* alpha-quartz silicon dioxide, defect pair of phosphorus at the silicon position and fluorine at the oxygen position, charge 0, atom: O with 1 P at 1.60 Å and 1 Si at 1.61 Å, 1.5 Å from the defect: r2SCAN ΔSCF (remark: such values missed their lab check) O 1s core-level shift relative to the perfect crystal -0.11 eV, initial-state component of the oxygen 1s XPS chemical shift, referenced to the defect-free host 0.19 eV, screening contribution to the O 1s binding-energy shift with respect to the pristine crystal -0.30 eV
* a-In–Ga–Zn–O with cation ratio In:Ga:Zn = 2:3:1, O atom (neighbours Ga at 1.92 Å (which has 5 O), Ga at 1.94 Å (5 O), Zn at 2.03 Å (4 O), In at 2.43 Å (6 O)), pristine, quenched model 1: LAK ΔSCF on r2SCAN geometries (remark: not checked against measurements; a learned potential made the glass) core-electron binding energy shift ΔCEBE of O 1s from the O mean in the defect-free film -0.01 eV
* zinc(II) oxide, potassium at the zinc position, charge -1, atom: O with 3 Zn at 1.90 to 1.91 Å and 1 K at 2.42 Å, 2.4 Å from the defect: HSE06 ΔSCF on r2SCAN geometries (remark: such values missed their lab check) O 1s core-level shift relative to the perfect crystal -1.26 eV
* baddeleyite (zirconium dioxide), defect pair of a native oxygen interstitial and a native oxygen interstitial, charge -2, atom: O with 1 O at 1.44 Å and 4 Zr at 2.09 to 2.74 Å, part of the defect: PBEsol ΔSCF on r2SCAN geometries (remark: such values missed their lab check) O 1s XPS chemical shift vs. the mean of all oxygen sites in the defect-free crystal 1.24 eV
* orthorhombic Hf0.5Zr0.5O2(100) on amorphous SiO2, O atom (bonded to 3 Si at 1.80 to 1.86 Å; 4.7 Å from the defect's centre; 4.7 Å into the amorphous SiO2 from the interface) at an O vacancy (charge +2; 4.6 Å into the amorphous SiO2 from the interface) in a stack: r2SCAN ΔSCF on HSE06 geometries (remark: atoms' shifts narrowly missed their lab check; one small model of the interface; the alloy is an ordered stand-in; atoms move off their sites; not converged with the cell's size) O 1s CLS vs. the same atom with the defect absent 2.66 eV
* bixbyite indium(III) oxide (Ia-3, cubic), defect pair of a native oxygen interstitial and hydrogen at an interstitial site, charge -1, atom: O with 1 H at 0.97 Å, 3 In at 2.19 to 2.20 Å and 3 O at 2.43 to 2.44 Å, part of the defect: PBEsol ΔSCF on r2SCAN geometries (remark: such values missed their lab check) O 1s core-level shift relative to the perfect crystal 0.51 eV
* amorphous In-Ga-Zn oxide (In:Ga:Zn = 3:1:1), O atom (neighbours Ga at 1.95 Å (which has 4 O), In at 2.15 Å (5 O), In at 2.18 Å (5 O), In at 2.25 Å (6 O)), defect-free, quenched sample 4: HSE06 ΔSCF on r2SCAN geometries (remark: not checked against measurements; a learned potential made the glass) core-electron binding energy shift ΔCEBE of O 1s from the O mean in the defect-free film 0.74 eV
* monoclinic HfO2(001) film on an amorphous SiO2 substrate, O atom (bonded to 1 Si at 1.65 Å and 2 Hf at 2.11 to 2.27 Å; 2.4 Å from the defect's centre; 0.1 Å into the amorphous SiO2 from the interface) at an O vacancy (charge 0; 0.5 Å into the monoclinic HfO2 from the interface) in a stack: r2SCAN ΔSCF on HSE06 geometries (remark: atoms' shifts narrowly missed their lab check; one small model of the interface) O 1s CLS vs. the same atom with the defect absent 0.02 eV
* hydroxylated α-Al2O3(0001) termination with 15.3 μ-OH/nm², O atom (in C2F3O2; bonded to C, and to Al of the surface) of the adsorbed product of the step OH* + CF3COOH → O2CCF3* + H2O, θ = 0.73 nm⁻²: r2SCAN ΔSCF on r2SCAN+rVV10 geometries (remark: not checked against measurements; the product may have lower forms) O 1s core-level shift with respect to C-bound O in gaseous CF3COOH -2.68 eV, initial-state term of ΔEB(O 1s) relative to O attached to C in CF3COOH gas -1.11 eV, final-state relaxation contribution to the O 1s chemical shift from oxygen bonded to carbon in the free CF3COOH molecule -1.57 eV
* am-InGaZnO4 with a surface OH concentration of 6.9 per nm², O atom (in HMoO3; bonded to H and Mo; accepting an H bond from O, donating an H bond to O) of the adsorbed product of the step O-MoO2Cl* + H2O → O-MoO2(OH)* + HCl (earlier: MoO2Cl2 binds at O-H and loses Cl as HCl), θ = 0.86 nm⁻²: PBEsol ΔSCF on r2SCAN+rVV10 geometries (remark: not checked against measurements; one small patch, and a learned potential made the glass; the surface is metastable, as it has a lower form; the product may have lower forms) O 1s core-level shift with respect to Mo-bound O in gaseous MoO2Cl2 -2.02 eV
* TiN(001)/a-HfO2/TiN(001) stack with 5.2 extra O atoms per nm², O atom (bonded to 1 Ti at 1.90 Å and 2 Hf at 1.98 to 2.38 Å; 3.0 Å from the defect's centre; 2.3 Å into the amorphous HfO2 from the electrode's outer plane) at interstitial Cl (2.3 Å into the amorphous HfO2 from the electrode's outer plane) in a stack: PBEsol ΔSCF on r2SCAN geometries (remark: atoms' shifts narrowly missed their lab check; one small model of the interface; the stack has a lower, rebuilt form; includes a wider rearrangement of the stack) O 1s CLS vs. the same atom with the defect absent -0.46 eV, initial-state component of the O 1s CLS vs. the same atom in the defect-free cell -0.49 eV, O 1s ΔBE, final-state part (with defect minus without, same atom) 0.03 eV
* dimer-reconstructed Si0.5Ge0.5(100) bearing OH on Si and H on Ge in all dimers, in an alternating left-right pattern along the row, O atom (in ClMoO2; bonded to Mo; accepting an H bond from O; one of 2 alike) of the adsorbed product of the step O-H* + MoO2Cl2 → O-MoO2Cl* + HCl, θ = 0.82 nm⁻²: PBEsol ΔSCF on r2SCAN+rVV10 geometries (remark: not checked against measurements; one random arrangement of the alloy; the product may have lower forms; less sure, as electrons probably drifted into a level that the hole pulls down) O 1s core-level shift with respect to Mo-bound O in gaseous MoO2Cl2 -2.88 eV
* a-In–Ga–Zn–O with cation ratio In:Ga:Zn = 3:2:1, O atom (neighbours Ga at 1.92 Å (which has 3 O), In at 2.13 Å (6 O), In at 2.16 Å (5 O); 3.0 Å from the defect) at an O vacancy (charge 0; the missing O was bonded to 3 In and 1 Ga; nearest metals Ga at 1.4 Å, In at 1.8 Å, In at 2.3 Å, In at 2.9 Å and Ga at 3.7 Å): HSE06 ΔSCF on r2SCAN geometries (remark: not checked against measurements; a learned potential made the glass; the structure isn't a minimum in HSE06) core-electron binding energy shift ΔCEBE of O 1s from the O mean in the defect-free film -0.20 eV
* amorphous indium zinc oxide with an atomic In:Zn ratio of 1:3, O atom (of a hydroxyl; neighbours Zn at 2.07 Å (which has 4 O), Zn at 2.13 Å (4 O), Zn at 2.24 Å (4 O); H at 0.988 Å; 0.99 Å from the defect) at interstitial H (charge -1; as a hydroxyl; nearest metals Zn at 2.2 Å, Zn at 2.4 Å, Zn at 2.4 Å, Zn at 2.4 Å and Zn at 2.4 Å): LAK ΔSCF on r2SCAN geometries (remark: a learned potential made the glass; it may ionize in a larger cell; metals trap two of the electrons, and in HSE06 such forms are almost never as stable as charge +1; without the cell's charged background, about 0.2 eV higher per unit of positive charge) core-electron binding energy shift ΔCEBE of O 1s from the O mean in the defect-free film 1.08 eV
* SiO2 on Si(001) under 1.5% biaxial compression, O atom (bonded to 3 Si at 1.76 to 1.86 Å; 2.6 Å from the defect's centre; 1.6 Å into the Si from the interface) at interstitial H (charge +1; 0.5 Å into the amorphous SiO2 from the interface) in a stack: HSE06 ΔSCF (remark: atoms' shifts narrowly missed their lab check; one small model of the interface; includes a wider rearrangement of the stack) O 1s CLS vs. the same atom with the defect absent 2.24 eV
* a-In–Ga–Zn–O with cation ratio In:Ga:Zn = 2:2:1, O atom (of a hydroxyl; neighbours Zn at 1.99 Å (which has 4 O), In at 2.17 Å (5 O), In at 2.59 Å (6 O); H at 1.010 Å; 1.01 Å from the defect) at interstitial H (charge +1; as a hydroxyl; nearest metals Zn at 2.4 Å, In at 2.6 Å, In at 2.7 Å, Zn at 2.8 Å and Ga at 2.9 Å): HSE06 ΔSCF on r2SCAN geometries (remark: a learned potential made the glass; without the cell's charged background, about 0.2 eV higher per unit of positive charge) core-electron binding energy shift ΔCEBE of O 1s from the O mean in the defect-free film 0.83 eV
* SiO2 on the (001) surface of Si0.75Ge0.25 constrained in plane to the silicon lattice, O atom (bonded to 2 Si at 1.61 Å with an angle of 158°; 3.4 Å from the defect's centre; 2.2 Å into the amorphous SiO2 from the interface) at interstitial H (charge +1; 4.5 Å into the amorphous SiO2 from the interface) in a stack: r2SCAN ΔSCF on HSE06 geometries (remark: atoms' shifts narrowly missed their lab check; one small model of the interface; the alloy is an ordered stand-in) O 1s binding energy shift relative to the average inside the defect-free amorphous SiO2 0.50 eV
* pristine Rh(111), O atom (in CO; bonded to C) of the adsorbed product of the step CoCp(CO)2 → Co(C5H5)(CO)* + CO*, θ = 1.01 nm⁻²: r2SCAN ΔSCF on r2SCAN+rVV10 geometries (remark: not checked against measurements; the product may have lower forms) core-level O 1s binding-energy shift (relative to O bonded to C in gaseous CoCp(CO)2, after adding the adsorbate-free surface's work function) -3.48 eV, initial-state part of the O 1s shift (relative to O bonded to C in gaseous CoCp(CO)2, after adding the adsorbate-free surface's work function) -0.33 eV, final-state (screening) part of the O 1s shift (relative to O bonded to C in gaseous CoCp(CO)2, after adding the adsorbate-free surface's work function) -3.15 eV
* a-Al2O3 between ruthenium (0001) contacts, O atom (bonded to 3 Al at 1.74 to 1.85 Å; 3.5 Å into the amorphous Al2O3 from the electrode's outer plane) in a stack: r2SCAN ΔSCF (remark: atoms' shifts narrowly missed their lab check; one small model of the interface; the stack has a lower, rebuilt form; the shift's zero is unsure by a few tenths of an eV) ΔEB(O 1s) relative to the a-Al2O3 average taken 3–5.5 Å from the metal electrode -0.04 eV
* W(110)/m-HfO2(010)/W(110) (+5.6 O/nm²), O atom (bonded to 1 Hf at 2.01 Å and 2 W at 2.02 to 2.09 Å; 2.6 Å from the defect's centre; 1.6 Å into the monoclinic HfO2(010) from the electrode's outer plane) at interstitial N (1.7 Å into the monoclinic HfO2(010) from the electrode's outer plane) in a stack: PBEsol ΔSCF on r2SCAN geometries (remark: atoms' shifts narrowly missed their lab check; one small model of the interface; atoms move off their sites; the shift's zero is unsure by a few tenths of an eV) oxygen 1s core-electron binding energy relative to its average between 3 and 5.5 Å from the metal in defect-free monoclinic HfO2(010) -0.67 eV, initial-state term of ΔEB(O 1s) relative to the mean EB at 3–5.5 Å from the metal in defect-free monoclinic HfO2(010) 0.09 eV, O 1s core-level shift due to final-state effects, taking as reference the mean line 3 to 5.5 Å from the metal in the defect-free monoclinic HfO2(010) film -0.76 eV
* amorphous In-Ga-Zn oxide (In:Ga:Zn = 5:1:6), O atom (neighbours Zn at 2.12 Å (which has 4 O), In at 2.13 Å (5 O), In at 2.16 Å (5 O), Zn at 2.17 Å (5 O); 2.27 Å from the defect) at an O vacancy (charge +2; the missing O was bonded to 1 In and 3 Zn; nearest metals Zn at 2.0 Å, In at 2.3 Å, Zn at 2.4 Å, Zn at 2.5 Å and In at 3.6 Å): r2SCAN ΔSCF (remark: not checked against measurements; a learned potential made the glass; without the cell's charged background, about 0.2 eV higher per unit of positive charge) core-electron binding energy shift ΔCEBE of O 1s from the O mean in the defect-free film 0.26 eV
* a-In–Ga–Zn–O with cation ratio In:Ga:Zn = 1:1:4, O atom (neighbours Zn at 1.90 Å (which has 4 O), Zn at 1.90 Å (4 O), In at 2.10 Å (5 O)), pristine, quenched model 1: HSE06 ΔSCF on r2SCAN geometries (remark: not checked against measurements; a learned potential made the glass) core-electron binding energy shift ΔCEBE of O 1s from the O mean in the defect-free film -0.67 eV
* a-In–Ga–Zn–O with cation ratio In:Ga:Zn = 2:1:2, O atom (of a hydroxyl; neighbours Zn at 2.03 Å (which has 5 O), In at 2.10 Å (5 O), Zn at 2.32 Å (6 O); H at 0.990 Å; 0.99 Å from the defect) at an O vacancy holding two H (charge +2; as one H on metal and a hydroxyl; the missing O was bonded to 3 In and 1 Ga; nearest metals Ga at 1.8 Å, In at 2.3 Å, In at 2.5 Å, In at 2.5 Å and Ga at 3.6 Å): r2SCAN ΔSCF (remark: a learned potential made the glass; without the cell's charged background, about 0.2 eV higher per unit of positive charge) core-electron binding energy shift ΔCEBE of O 1s from the O mean in the defect-free film 1.43 eV
* amorphous In-Ga-Zn oxide (In:Ga:Zn = 4:2:3), O atom (of a hydroxyl; neighbours In at 2.26 Å (which has 5 O), In at 2.27 Å (6 O), In at 2.31 Å (4 O); H at 0.997 Å; 1.0 Å from the defect) at an O vacancy holding two H (charge +2; as one H on metal and a hydroxyl; the missing O was bonded to 3 In; nearest metals In at 2.0 Å, In at 2.2 Å, In at 2.2 Å, Ga at 3.0 Å and Zn at 3.1 Å): r2SCAN ΔSCF (remark: a learned potential made the glass; without the cell's charged background, about 0.2 eV higher per unit of positive charge) core-electron binding energy shift ΔCEBE of O 1s from the O mean in the defect-free film 1.38 eV